HSE06 run on Be3Zn5S5Se3 (space group P3m1) finished: computed band gap = 2.83 eV
r2SCAN run on InHf4N4 (space group I4/m, no. 87) finished: volume = 14.2 Å³ per atom
PBEsol+D3 run on Mg3HgSe4 (space group P-43m, no. 215), biaxial ε∥ = +0.8%, (111) plane finished: computed smallest direct gap = 1.267 eV
PET-OMat-S (machine-learned potential) run on La3ZnAl3Si2 (space group P-62m, no. 189) (remark: without LO-TO splitting) finished: highest zone-center phonon = 260 cm⁻¹
AM05 run on WPd3In2 (space group P4/mmm, no. 123) finished: density of states within about 0.2 eV of the Fermi level = 0.544 states/eV per atom
r2SCAN+rVV10 run on Ta2NiAl3 (space group P63/mmc) finished: formation energy = -0.53 eV per atom
r2SCAN run on PbGe3Si (space group Imm2, no. 44), cell parameters taken from SnGe3Si finished: computed band gap = 0.00 eV
OFR2 run on Ca2RhSi (space group Amm2, no. 38) finished: volume = 23.6 Å³ per atom